DFT results

clean (0001) surface of cobalt, surface Co atom (bonded to 9 Co, and to S of the adsorbate; 0.1 Å above the adsorbate-free surface's top heavy atom) beside intact adsorbed thiophene, at a coverage of 1.19/nm² by r2SCAN ΔSCF on r2SCAN+rVV10 geometries (remark: its lab check passed, but had no case like this; at best metastable, as a reacted form is lower; about the mean of a spin-split line) => Co 2p3/2 core-level shift with respect to the substrate line -0.12 eV, initial-state part of BE(Co 2p3/2) − BE(substrate Co 2p3/2) -0.24 eV, final-state component of the Co 2p3/2 CLS (referenced to the substrate line) 0.12 eV
clean TiN(100), Co atom (in C6H5CoO; bonded to 6 C, and to Ti of the surface) of the adsorbed product of the step CoCp(CO)2 → Co(C5H5)(CO)* + CO*, at a coverage of 0.86/nm² by r2SCAN ΔSCF on r2SCAN+rVV10 geometries (remark: not checked against measurements; the product may have lower forms; less sure for a transition metal in a compound) => core-level Co 2p3/2 binding-energy shift (relative to Co bonded to 7 C in gaseous CoCp(CO)2, after adding the adsorbate-free surface's work function) -4.98 eV, initial-state part of the Co 2p3/2 shift (relative to Co bonded to 7 C in gaseous CoCp(CO)2, after adding the adsorbate-free surface's work function) -2.18 eV, final-state (screening) part of the Co 2p3/2 shift (relative to Co bonded to 7 C in gaseous CoCp(CO)2, after adding the adsorbate-free surface's work function) -2.80 eV
Si-terminated bare CoSi2(111) surface (outermost trilayer Si-Co-Si), surface Co atom (bonded to 7 Si, and to Ru of the adsorbate; 0.7 Å below the adsorbate-free surface's top heavy atom) beside intact adsorbed RuO4, at a coverage of 0.91/nm² by RPBE ΔSCF on r2SCAN+rVV10 geometries (remark: its lab check passed, but had no case like this; partly dissociated, with a bond stretched by over 18%; may be in another magnetic state; at best metastable, as a reacted form is lower; a bond of the surface opens) => Co 2p3/2 core-level shift with respect to the substrate line -0.22 eV
clean (0001) surface of ruthenium, Co atom (bonded to 4 C and Co, and to 2 Ru of the surface; one of 2 alike) of intact adsorbed dicobalt hexacarbonyl tert-butylacetylene, at a coverage of 0.63/nm² by PBEsol ΔSCF on r2SCAN+rVV10 geometries (remark: not checked against measurements; partly dissociated, with a bond stretched by over 18%; less sure for a transition metal in a compound) => core-level Co 2p3/2 binding-energy shift (relative to Co bonded to 5 C and Co in gaseous CCTBA, after adding the adsorbate-free surface's work function) -2.44 eV
bare Cu(111), Co atom (bonded to 5 C, and to Cu of the surface; one of 2 alike) of intact adsorbed Co2(CO)8, coverage 1.14 per nm² by PBEsol ΔSCF on r2SCAN+rVV10 geometries (remark: not checked against measurements; at best metastable, as a reacted form is lower; less sure for a transition metal in a compound) => Co 2p3/2 binding energy shift with respect to Co bound to 5 C and another Co in gaseous Co2(CO)8 (adsorbate-free surface's work function added) -2.71 eV
(OH + H)/Si(100)-(2×1) (one pair per dimer, all OH on one side of the row), Co atom (in C3HCoNO4; bonded to 3 C and N, and to Si of the surface) of reacted Co(CO)3(NO) (turned into C3HCoNO4 (with H from the slab, on Si)), at a coverage of 0.85/nm² by HSE06 ΔSCF on r2SCAN+rVV10 geometries (remark: not checked against measurements; the surface is metastable, as it has a lower form; other products may be lower; less sure for a transition metal in a compound) => Co 2p3/2 core-electron binding energy shift (ΔCEBE) from Co attached to N and 3 C in gaseous Co(CO)3(NO) -2.92 eV
clean (111) surface of palladium, Co atom (in C6H5CoO; bonded to 6 C, and to 2 Pd of the surface) of the adsorbed product of the step CoCp(CO)2 → Co(C5H5)(CO)* + CO*, at a coverage of 0.95/nm² by PBEsol ΔSCF on r2SCAN+rVV10 geometries (remark: not checked against measurements; may be in another magnetic state; the product may have lower forms; less sure for a transition metal in a compound) => core-level Co 2p3/2 binding-energy shift (relative to Co bonded to 7 C in gaseous CoCp(CO)2, after adding the adsorbate-free surface's work function) -2.47 eV